With r2SCAN+SOC, we obtain for CsRbPdHgI6 in I-4m2, #119 (remark: doubtful: it includes the strain energy of another functional's geometry) a ΔE_mix vs. I4/mmm Cs2PdHgI6 and I4/mmm Rb2PdHgI6 of 0.045 meV atom⁻¹.